Simulation summary

CH₃C(O)OOH + SiH(OH)(GeH₃)(SiH₃) reaction yielding CH₃COOH + Si(OH)₂(GeH₃)(SiH₃) in water, un-ionized molecules at 1 M in pure water, without explicit solvation | PBE0-D3(BJ)/SMD//B3LYP-D4 (remark: checked against only a few measurements) | Gibbs free energy of reaction at 25 °C: -425.9 kJ/mol
aqueous H₂O + Si(OH)₃(OB(OH)₂) reaction that gives B(OH)₃ + Si(OH)₄, un-ionized molecules at 1 M in pure water, without explicit solvation | PBE0-D3(BJ)/SMD//B3LYP-D4 (remark: checked against only a few measurements) | Gibbs free energy of reaction at 25 °C: -11.5 kJ/mol
H₂O + SiH(GeH₃)(SiH₃)₂ reaction yielding SiH(OH)(GeH₃)(SiH₃) + SiH₄ in water, un-ionized molecules at 1 M in pure water, without explicit solvation | PBE0-D3(BJ)/SMD//B3LYP-D4 (remark: checked against only a few measurements) | Gibbs free energy of reaction at 25 °C: -40.5 kJ/mol
aqueous HF + Si(OH)₃(OIn(OH)₂(H₂O)) reaction that gives Si(OH)₄ + InF(OH)₂(H₂O), un-ionized molecules at 1 M in pure water, without explicit solvation | DLPNO-CCSD(T)/CBS//B3LYP-D4 plus ωB97M-V/SMD solvation (remark: checked against only a few measurements; the continuum hydrates HF too weakly) | Gibbs free energy of reaction at 25 °C: -26.1 kJ/mol
aqueous reaction H2O + H8O12Si4 (SMILES O[Si]1(O)O[Si](O)(O)O[Si](O)(O)O[Si](O)(O)O1) → Si(OH)3(OSi(OH)2(OSi(OH)2(OSi(OH)3))), un-ionized molecules at 1 M in pure water, without explicit solvation | LC-ωPBE-D3(BJ)/SMD//B3LYP-D4 (remark: checked against only a few measurements) | Gibbs free energy of reaction at 25 °C: 20.3 kJ/mol
the aqueous reaction Si(NH2)3(N(CH3)2) + H2O → CH3(NHCH3) + Si(OH)(NH2)3, undissociated molecules at 1 mol/L in pure water, no explicit solvent | DLPNO-CCSD(T)/CBS//B3LYP-D4 plus ωB97M-V/SMD solvation (remark: checked against only a few measurements) | Gibbs free energy of reaction at 25 °C: -67.2 kJ/mol
H₂O + GeH₂(SiH₃)₂ reaction yielding H₂ + GeH(OH)(SiH₃)₂ in water, un-ionized molecules at 1 M in pure water, without explicit solvation | DLPNO-CCSD(T)/CBS//B3LYP-D4 plus ωB97M-V/SMD solvation (remark: checked against only a few measurements) | Gibbs free energy of reaction at 25 °C: 15.6 kJ/mol
aqueous H₂O₂ + Sb(OH)₂(OSb(OH)₂) reaction that gives Sb(OH)₂(OOH) + Sb(OH)₃, un-ionized molecules at 1 M in pure water, without explicit solvation | ωB97M-V/C-PCM//B3LYP-D4 (remark: checked against only a few measurements) | Gibbs free energy of reaction at 25 °C: 13.8 kJ/mol
aqueous HF + Si(NH₂)₃(NHSi(OH)₃) reaction that gives SiF(NH₂)₃ + Si(OH)₃(NH₂), un-ionized molecules at 1 M in pure water, without explicit solvation | ωB97M-V/SMD//B3LYP-D4 (remark: checked against only a few measurements; the continuum hydrates HF too weakly) | Gibbs free energy of reaction at 25 °C: -85.6 kJ/mol | ΔE_rxn (electronic): -63.8 kJ/mol
Si(CH₃)₃(OSiH₃) + HF reaction yielding SiF(CH₃)₃ + SiH₃(OH) in water, un-ionized molecules at 1 M in pure water, without explicit solvation | ωB97M-V/C-PCM//B3LYP-D4 (remark: checked against only a few measurements) | Gibbs free energy of reaction at 25 °C: -33.4 kJ/mol
H₃PO₄ + GeCl(OH)₃ → HCl + P(O)(OH)₂(OGe(OH)₃) in aqueous solution, un-ionized molecules at 1 M in pure water, without explicit solvation | PBE0-D3(BJ)/SMD//B3LYP-D4 (remark: checked against only a few measurements) | Gibbs free energy of reaction at 25 °C: 37.1 kJ/mol
reaction HCl + In(OH)₂(OIn(OH)₂(H₂O))(H₂O) → InCl(OH)₂(H₂O) + In(OH)₃(H₂O) in water, un-ionized molecules at 1 M in pure water, without explicit solvation | LC-ωPBE-D3(BJ)/SMD//B3LYP-D4 (remark: checked against only a few measurements) | Gibbs free energy of reaction at 25 °C: -55.4 kJ/mol